[the study of a defect in HSE06 (with r²SCAN's lattice and size correction)] Zn2SiS4 in No. 62, S-site P: HSE06 donor charge transition level below the conduction band minimum = 2.68 eV, defect acceptor charge transition level (CTL) relative to EV from the HSE06 hybrid functional = 1.51 eV, deepest defect level from the nearest band edge (HSE06) = 1.51 eV